DFT results

| compound | case | theory | remark | most stable defect charge state at the valence-band edge of 4H-SiC [e] | equilibrium defect charge with EF aligned to the bottom of the conduction band of 4H-SiC [e] |
|---|---|---|---|---|---|
| O vacancy near the (11-20)-oriented 4H-SiC/SiO2 interface | interface 1, depth 4.9 Å into a-SiO2, 2 silicon neighbors | TASK | one site in one model; shallow levels aren't counted | 2 | 0.00 |